Computed values

Compound  System  Functional  Remark  Result
CH₂CO(ads) → CHCO(ads) + H(ads) on the Pt(111) surface  -  rev-vdW-DF2  not checked against measurements  reaction energy with each species adsorbed separately -0.06 eV
(0001) surface of ruthenium carrying 8.9 O per nm² on the terrace  etch step *RuO3 + *O → RuO4(g) (the Ru is an adatom, and takes O from the terrace), 1.01 nm² cell  RPBE//r2SCAN+rVV10  not checked against measurements  net reaction energy after product desorption 2.22 eV; energy change of the surface reaction up to the adsorbed products, without desorption 1.04 eV; E_des of the gaseous product 1.18 eV; ΔEr to the lowest-energy adsorbed product found 1.02 eV; desorption energy of the gas-phase product from its most stable adsorbed configuration found 1.20 eV